DFT results

- Ni$_2$Ga$_2$Al (No. 164), +1% biaxial strain in the (0001) plane, other dimensions held: r²SCAN lowest zone-centre optic mode frequency (negative when imaginary) 145.0 1/cm
- CaYPt2 (P4/mmm), +0.75% uniaxial strain along [001]: HSE (remark: without LO-TO splitting) top zone-centre optical mode 225 1/cm
- Pb$_4$SnS$_3$Se$_2$ (No. 44), -1% biaxial strain in the (100) plane: DFT-LDA average volume per atom 25.4 Å3/atom
- In$_5$P$_4$Sb (No. 82): BEEF-vdW (remark: doubtful: it includes the strain energy of another functional's geometry) E$_f$ -0.17 eV/atom
- BaPdP$_2$ (No. 63): HSE theoretical E$_{gap}$ 0.00 eV
- Pd$_4$SiGe (No. 74): LDA (VWN) N(E) within ~0.4 eV of E$_F$ 0.200 states/eV per atom
- Cd3Hg2Se3Te2 (Cm): PET-OMat-S (machine-learned potential) E$_f$ -0.40 eV/atom
- Nb3Au (Pm-3n): DFT-LDA N(E) within ~0.2 eV of E$_F$ 1.379 states/eV per atom